Calculated properties

PtCaSi in Pnma was studied in r2SCAN, where its field gradient Vzz (Pt) equals 18.8 ×10²¹ V/m² and its field gradient's asymmetry (Pt) equals 0.37. Within r²SCAN + spin-orbit coupling, hole-type charge carriers in Sr₂P₂TeO₉ in P1̄ (remark: The holes are so heavy that they may hop rather than move in bands, which the calculation assumes) is found to have a highest power factor over relaxation time (600 K) of 6.8 ×10¹⁰ W/(m K² s) and a highest power factor over relaxation time (900 K) of 7.1 ×10¹⁰ W/(m K² s).